* PbCuSF in P4/nmm: r2SCAN+rVV10 density 7.95 g/cm³, energy above competing phases 6 meV/atom, cohesive energy 4.02 eV/atom
* Sr₂Y₅As₅ in I4/mmm: r2SCAN+rVV10 lowest optical vibration 27 cm⁻¹, highest vibration at Γ, without the longitudinal shift 214 cm⁻¹, frequency of Sr in step with its own copies 73 cm⁻¹